formula, symmetry, system, method, result
Ni3IrO6, No. 146, -, r2SCAN+U, net moment 0.3 μB/atom
MnPtO4, No. 10, -, DFT (r2SCAN), volume 10 Å³/atom
La2Al3SiH2, No. 44, element: H, DFT (r2SCAN), theoretical band gap with all the H removed 0.00 eV
CuNiF5, No. 2, -, r2SCAN+U, energy of formation -1.9 eV/atom
Tl2ReF6, No. 225, -, r2SCAN+rVV10, energy of formation -2.2 eV/atom
BiIrSe, P213, -, DFT (r2SCAN), energy of formation -0.3 eV/atom
Ra2BaPoO6, No. 148, -, hybrid DFT (HSE06), energy of formation -2.0 eV/atom
RbLa2AsS2, P-3m1, -, r2SCAN+rVV10, volume 30 Å³/atom
LuAuTe2, No. 33, -, r2SCAN+rVV10, net moment 0.0 μB/atom
LaMgGe, P4/nmm, -, DFT (r2SCAN), largest atomic moment 0.31 μB; magnetisation 0.13 T; size of the spin polarisation at Fermi level 14 %; lead of parallel spins over the best other order 16 meV per magnetic atom
Mg2CoO4, No. 227, -, r2SCAN+U, energy of formation -2.1 eV/atom
K7Te8, No. 10, -, DFT (r2SCAN), volume 44 Å³/atom